Calculated properties

Calculations on the gas-phase ligand exchange Ti(CH3)2Cp2 + AlCl3 → Ti(CH3)2CpCl + AlCpCl2 with transition-state theory with Eckart tunneling on PBE0-D3(BJ)//ωB97X-D3(BJ) (remark: not checked against measurements; a lower saddle may exist) yield a log10 k at 100 °C (high-pressure limit, k in cm³ molecule⁻¹ s⁻¹) of -16.8, a log10 k at 200 °C (high-pressure limit, k in cm³ molecule⁻¹ s⁻¹) of -16.4, a log10 k at 300 °C (high-pressure limit, k in cm³ molecule⁻¹ s⁻¹) of -16.2 and a log10 k at 400 °C (high-pressure limit, k in cm³ molecule⁻¹ s⁻¹) of -16.0. Calculations on an O atom (bonded to 3 Ga; 3.39 Å from the defect) at interstitial H (charge -1; as H on metal; nearest metals In at 1.7 Å, In at 3.0 Å, Ga at 3.1 Å, Ga at 3.3 Å and Ga at 3.6 Å) in amorphous multicomponent oxide with In, Ga and Zn cations in a mole ratio of 2:3:1 with DFT (r2SCAN) (remark: such values missed their lab check; a learned potential made the glass; usually not the lowest form at this charge) yield an oxygen-17 quadrupolar coupling C_Q of 5.09 MHz and a ηQ of 0.36.